Computed values

r²SCAN+rVV10 gives the reaction Y-O + NH3 → Y-NH2 + H-O of one molecule with one Y-O bond in amorphous Y2Si2O7 (at one 2.39 Å bond picked for a low transition state, with the attacked Y bonded to 8 O, and the leaving O to 1 Si and 2 Y at angles of 92° and 112° to the bond, in the product) (remark: a learned potential made the glass; other bonds change too) a net atomic charge on the attacked Y (Bader) of 2.26 e, an AIM charge on the departing oxygen atom of -1.50 e, a net Bader charge on the reacting molecule's N of -1.46 e and a partial charge (Bader) on the transferred H of 0.66 e.